{"compound": "CuFePt2", "space_group": "R-3m, No. 166", "method": "r2SCAN meta-GGA", "average atomic basin volume of iron from Bader analysis [Å³]": 10.7, "average atomic basin volume of platinum from Bader analysis [Å³]": 16.7, "average atomic basin volume of copper from Bader analysis [Å³]": 11.2}
{"compound": "C4H12Si", "space_group": "Pnma, No. 62", "method": "r2SCAN+rVV10", "average atomic basin volume of silicon from Bader analysis [Å³]": 4.5, "average atomic basin volume of carbon from Bader analysis [Å³]": 14.6, "average atomic basin volume of hydrogen from Bader analysis [Å³]": 7.4}
{"compound": "Al5BaInSr4", "space_group": "P-6m2, No. 187", "method": "r2SCAN meta-GGA", "average atomic basin volume of barium from Bader analysis [Å³]": 31.7, "average atomic basin volume of strontium from Bader analysis [Å³]": 23.1, "average atomic basin volume of indium from Bader analysis [Å³]": 60.0, "average atomic basin volume of aluminum from Bader analysis [Å³]": 29.6}
{"compound": "Cu3GeZn", "space_group": "P-1, No. 2", "method": "r2SCAN meta-GGA", "average atomic basin volume of copper from Bader analysis [Å³]": 12.5, "average atomic basin volume of zinc from Bader analysis [Å³]": 12.4, "average atomic basin volume of germanium from Bader analysis [Å³]": 16.9}
{"compound": "Pd4Pt", "space_group": "I4/m, No. 87", "method": "r2SCAN meta-GGA", "average atomic basin volume of palladium from Bader analysis [Å³]": 14.6, "average atomic basin volume of platinum from Bader analysis [Å³]": 16.8}
{"compound": "BiVO4", "space_group": "Cmcm", "method": "r2SCAN meta-GGA", "average atomic basin volume of bismuth from Bader analysis [Å³]": 18.0, "average atomic basin volume of vanadium from Bader analysis [Å³]": 7.8, "average atomic basin volume of oxygen from Bader analysis [Å³]": 17.3}
{"compound": "Cs2Ca2NpO6", "space_group": "C2/m", "method": "r2SCAN+U", "average atomic basin volume of cesium from Bader analysis [Å³]": 32.8, "average atomic basin volume of calcium from Bader analysis [Å³]": 12.3, "average atomic basin volume of neptunium from Bader analysis [Å³]": 14.3, "average atomic basin volume of oxygen from Bader analysis [Å³]": 17.1}
{"compound": "GaInO3 II", "method": "r2SCAN meta-GGA", "average atomic basin volume of indium from Bader analysis [Å³]": 11.4, "average atomic basin volume of gallium from Bader analysis [Å³]": 8.0, "average atomic basin volume of oxygen from Bader analysis [Å³]": 12.7}
{"compound": "Mg4Pd15Bi", "space_group": "P4/mmm", "method": "r2SCAN meta-GGA", "average atomic basin volume of magnesium from Bader analysis [Å³]": 5.4, "average atomic basin volume of palladium from Bader analysis [Å³]": 18.1, "average atomic basin volume of bismuth from Bader analysis [Å³]": 18.1}
{"compound": "Cs2Se5", "space_group": "C2/m", "method": "r2SCAN+rVV10", "average atomic basin volume of cesium from Bader analysis [Å³]": 37.5, "average atomic basin volume of selenium from Bader analysis [Å³]": 31.9}
{"compound": "Ba3InRu2O9", "space_group": "P63/mmc", "method": "r2SCAN meta-GGA", "average atomic basin volume of barium from Bader analysis [Å³]": 22.2, "average atomic basin volume of indium from Bader analysis [Å³]": 10.8, "average atomic basin volume of ruthenium from Bader analysis [Å³]": 9.9, "average atomic basin volume of oxygen from Bader analysis [Å³]": 12.7}
{"compound": "YScIn2", "space_group": "P4/mmm", "method": "r2SCAN meta-GGA", "average atomic basin volume of yttrium from Bader analysis [Å³]": 17.9, "average atomic basin volume of scandium from Bader analysis [Å³]": 14.8, "average atomic basin volume of indium from Bader analysis [Å³]": 32.4}